Calculated properties

1. ordered Sc0.6Ga0.4N, (001) surface slab, about 8 Å thick ({110} on the underlying cubic axes), with Sb for the outermost N: GGA-PBEsol work function 4.67 eV